Simulation summary

SevenNet-l3i5 (machine-learned potential) run on orthorhombic platinum silicide (Pnma), neutral vacancy on the Pt sublattice (VPt), Pt-rich chemical potentials, 32 atoms per supercell, biaxial ε∥ = -2% in (001) finished: defect formation energy = 1.42 eV
rev-vdW-DF2 run on WMo₃Se₆Te₂ (P3m1), neutral Te antisite on the Se site (TeSe) (site 3 of 6), pure-element reservoirs, 36-atom supercell finished: defect formation energy = 0.68 eV